DFT results

According to r2SCAN, BaY4Zn5 in P4/mmm has an average imaginary part of the interband relative permittivity (800–2500 nm) of 24.
According to r2SCAN, Pd5RhTi2 in Pbam, no. 55 has an average imaginary part of the interband relative permittivity (800–2500 nm) of 29.
At the r2SCAN level, AlGa14Ag in P4/mmm, no. 123 shows an average imaginary part of the interband relative permittivity (800–2500 nm) of 106.
According to r2SCAN, Pt3TaLa2Si4 in P-4m2, no. 115 has an average imaginary part of the interband relative permittivity (800–2500 nm) of 25.
At the r2SCAN level, InPd8Si2 in C2/m, no. 12 shows an average imaginary part of the interband relative permittivity (800–2500 nm) of 39.
At the r2SCAN level, GaIr2LaSi in I4mm, no. 107 shows an average imaginary part of the interband relative permittivity (800–2500 nm) of 18.
According to r2SCAN+rVV10, Ba3Pd4Bi2 in C2/m has an average imaginary part of the interband relative permittivity (800–2500 nm) of 17.
At the r2SCAN level, SnIrNiLaP in P4/nmm, no. 129 shows an average imaginary part of the interband relative permittivity (800–2500 nm) of 18.
At the r2SCAN level, NiLaB4 in I4/mmm, no. 139 shows an average imaginary part of the interband relative permittivity (800–2500 nm) of 28.
According to r2SCAN+rVV10, Ba2PdAg3Bi4 in P-4m2 has an average imaginary part of the interband relative permittivity (800–2500 nm) of 26.
According to r2SCAN, RhCo2La4 in I-42d, no. 122 has an average imaginary part of the interband relative permittivity (800–2500 nm) of 46.
According to r2SCAN, RhSrAs2 in Cmcm, no. 63 has an average imaginary part of the interband relative permittivity (800–2500 nm) of 23.
At the r2SCAN level, Pt2RhB in Pmmn, no. 59 shows an average imaginary part of the interband relative permittivity (800–2500 nm) of 62.
At the r2SCAN level, AuAgPd in I4mm, no. 107 shows an average imaginary part of the interband relative permittivity (800–2500 nm) of 17.
According to r2SCAN, ZrTiIr2 in Cmcm has an average imaginary part of the interband relative permittivity (800–2500 nm) of 27.
At the r2SCAN level, VNb2B2 in P4/mbm, no. 127 shows an average imaginary part of the interband relative permittivity (800–2500 nm) of 39.
According to r2SCAN, Zn4ZrLa in P6/mmm, no. 191 has an average imaginary part of the interband relative permittivity (800–2500 nm) of 26.
According to r2SCAN, Ni2Sc4C5 in Pmm2, no. 25 has an average imaginary part of the interband relative permittivity (800–2500 nm) of 11.
At the r2SCAN level, GaRhTh in P-62m, no. 189 shows an average imaginary part of the interband relative permittivity (800–2500 nm) of 42.
According to r2SCAN, ZnHf5Sb3 in P6_3/mcm, no. 193 has an average imaginary part of the interband relative permittivity (800–2500 nm) of 39.
According to r2SCAN, FeMo2Ta3 in P4/mmm, no. 123 has an average imaginary part of the interband relative permittivity (800–2500 nm) of 53.
According to r2SCAN, B2 AlOs has an average imaginary part of the interband relative permittivity (800–2500 nm) of 4.0.
According to r2SCAN, Al3Zn4CuLa2 in P-4m2, no. 115 has an average imaginary part of the interband relative permittivity (800–2500 nm) of 31.
At the r2SCAN level, GaTi4Ge7 in I-4m2, no. 119 shows an average imaginary part of the interband relative permittivity (800–2500 nm) of 36.